Computed values

| Crystal | Space group | System | Functional | Result | lab value |
|---|---|---|---|---|---|
| monoclinic gallium sesquitelluride | Cc | - | PET-MAD-S 1.6 (machine-learned potential) | formation energy -0.41 eV/atom | Ga2Te3 (α, F-43m): formation enthalpy = -239 kJ/mol |
| trigonal Zn6S3SeTe2 | P3m1 | +1.6% equibiaxial strain in (0001), other strain components zero | HSE06@PBE | calculated band gap 1.24 eV | - |